DFT results

Q: What does r2SCAN give for a nearest-neighbor Li$_{Ga}$–H$_{i}$ pair in GaN (net spin 1 μB at charge 0 and 0 μB at charge -1) (remark: this method missed its lab check)?
A: The acceptor level (-/0) above E$_{v}$ is 0.21 eV and the acceptor level (-/0) below E$_{c}$ is 2.15 eV.

Q: What does r²SCAN+rVV10 give for Bi adatom on free-standing monolayer GaSe (remark: such values missed their lab check)?
A: The double donor level (+/2+) above E$_{v}$ is -0.80 eV, the double donor level (+/2+) below E$_{c}$ is 3.39 eV, the CTL (+2/+1) w.r.t. vacuum is -6.89 eV, the donor level (0/+) above E$_{v}$ is 0.86 eV, the donor level (0/+) below E$_{c}$ is 1.73 eV and the CTL (+1/0) w.r.t. vacuum is -5.22 eV.